Computed values

| formula | space group | system | method | remark | result |
|---|---|---|---|---|---|
| Ge(SiH3)F2-H + CH3CO3H reaction in water (Ge-H bond oxidation, SiGe cluster model) | - | 3 further explicit waters, etchant at 1 mol/L, multistep oxidation | ωB97M-V/SMD//B3LYP-D4 | this method missed its lab check | electronic energy of the pre-reaction complex with respect to the separated reactants -34.9 kJ/mol; ΔE_el(separated reactants → TS1, Ge–O formation + H transfer) -19.0 kJ/mol; electronic energy of the adduct intermediate relative to the separated reactants -19.9 kJ/mol; ΔE_elec of the product complex vs. separated reactants -434.3 kJ/mol |
| the aqueous cleavage of the Ge-O bond of GeH2(SiH3)-OH (a cluster model of SiGe) by HF2⁻ | - | 3 further explicit waters, etchant at 1 mol/L, associative path | LC-ωPBE-D3(BJ)/SMD//B3LYP-D4 | this method missed its lab check | largest free energy barrier at 25 °C measured from the reactants or any preceding minimum 52.5 kJ/mol; lg(k/s⁻¹) per bond from Eyring theory at 25 °C and c(etchant) = 1 mol/L 3.6 |
| ZnO (space group P63mc) doped with 2.6×10²¹ cm⁻³ I (6.25% of the O sublattice) | - | periodic array of neutral dopants, at the undoped r2SCAN lattice, no spin-orbit coupling | HSE06 on r²SCAN geometries | this method missed its lab check; the mass is rough, as the band is strongly mixed | electron optical mass 0.545 m_e; unscreened free-carrier plasma energy 2.59 eV |
| bare (100)-oriented TiN relative to amorphous Si3N4 with surface group densities of 4.3 nm⁻² for NH2 and 4.3 nm⁻² for NH | - | initial uptake of bis(ethylcyclopentadienyl)ruthenium after the inhibitor methanethiol (100 Pa; a layer with a one-molecule gap in each cell wherever it stays), precursor at 10 Pa | transition-state theory on r²SCAN+rVV10 (no better than guessing on published processes) | this method missed its lab check on sticking probabilities; first steps on ideal surfaces, not a film's selectivity; one patch of a glass that a learned potential made; the slab has a lower form; this approach missed its lab check on selectivity; uptake on Si3N4 is rough; uptake on TiN(100) is rough | log₁₀(r(TiN(100))/r(Si3N4)), T = 150 °C -3.3; log₁₀(r(TiN(100))/r(Si3N4)), T = 250 °C -2.6; log₁₀(r(TiN(100))/r(Si3N4)), T = 350 °C -2.1 |
| a free-standing (011) film of 8 cation layers cut from monoclinic (P21/c) Hf0.5Zr0.5O2 | - | Hf and Zr in alternate planes, with 4 H2O taken up on each face per 38 Å² cell | r²SCAN+rVV10 | this method missed its lab check | surface energy σ (mean of both faces, relative to the crystal and free H2O at 0 K) -0.5 J m-2; mean H2O uptake energy per molecule, relative to the adsorbate-free film (negative if downhill) -1.419 eV |
| slab model of the orthorhombic Pca21 ZrO2 (011) surface (free-standing, 8 cation layers) | - | polar axis c, 1×2 cell, with 1 × (OH⁻ added on the positive face and H⁺ added on the negative face) per 76 Å² cell | r²SCAN+rVV10 | the same calculation in HSE06 missed its lab check; sensitive to the arrangement of H; the k-mesh can miss a band edge | IE from the bulk valence band edge (P⁺ face) 6.64 eV; bulk-referenced ionization potential of the negatively polarized surface 6.73 eV |
| zincblende indium monoarsenide | - | Fe replacing In, neutral, 5 unpaired electrons, 1e20 defects/cm³ | PBEsol (partly with r²SCAN force constants) + T-matrix and Boltzmann transport | the same calculation in r2SCAN missed its lab check; leaves out scattering by the defect's spin or reorientation; the host's gap nearly or wholly closes in this functional | thermal conductivity (lattice part, 200 K) 22.9 W/(m·K); thermal conductivity (lattice part, 400 K) 11.3 W/(m·K); thermal conductivity (lattice part, 600 K) 7.18 W/(m·K) |
| surface reaction MoO2I2(ads) + Zn(ads) → MoO2I(ads) + ZnI(ads) on Mo(110) | - | - | harmonic transition-state theory on r²SCAN+rVV10//rev-vdW-DF2 | the same calculation in rev-vdW-DF2 missed its lab check on barriers; a bond is so stretched that an adsorbate may be little more than its pieces; the barrier may be too low, as DFT didn't follow the whole path | log10(k_rev/s⁻¹) at 300 °C, per site at unit coverages 2.8 |
| interstitial O at the (101) twin boundary in MnP-type NiSi | - | 0.99 solute atoms per nm² | RPBE | not checked against measurements; a lower structure may exist | segregation energy at the most favourable site relative to the corresponding bulk NiSi site, negative if bound -1.15 eV |
| Si0.5Ge0.5(100)-(2×1), with one H on each dimer atom | - | band of the Si-H stretch of SiH bonded to two Ge and Si (mixed with the Si-H stretch of SiH bonded to three Ge; 2 modes per cell) at the reacting site before the step Si-H* + Hf(NMe2)4 → Si-Hf(NMe2)3* + HNMe2, 1.2 nm² cell | r²SCAN+rVV10 | one random arrangement of the alloy | average length of the stretching bonds 1.492 Å; longitudinal Cartesian force constant between the bonded atoms 16.2 eV/Å²; contribution of the assigned motion to the band 75 % |
| monoclinic HfO2 | P21/c | Os on Hf's site, net spin 2 μB at charge +2 and 3 μB at charge +1 | HISS | a lower electronic state was found; the carrier changes its orbital on the way; such barriers missed their lab check, and real ones can be far lower | Marcus barrier for electron capture in charge state +2 1.63 eV |
| a free-standing (110) film of 4 cation layers cut from rutile (P42/mnm) TiO2 | - | 2×1 cell, with 5 H2O taken up on each face per 38 Å² cell | r²SCAN+rVV10 | not checked against measurements; some molecules are loosely bound and turn easily; sensitive to the arrangement of H | absolute difference in E_vac between the top and bottom surfaces 0.00 eV; ionisation potential shift relative to the clean slab (measured from the bulk valence band maximum, averaged over the two faces) -0.83 eV |